Simulation summary

r²SCAN run on MgV₂S₆ (space group C2/m) (remark: doubtful) finished: static k value = 17
rev-vdW-DF2 run on LiScCuAl (space group F-43m) finished: K0 = 80 GPa
LDA run on YAl₂Ge₂ (space group P3̄m1) finished: electronic DOS in a window of about ±0.2 eV centered on the Fermi energy = 0.324 states/eV per atom
vdW-DF-cx run on Na₂PbCdCl₆ (space group R3), +1.5% [11̄00] uniaxial strain finished: calculated energy gap = 3.4 eV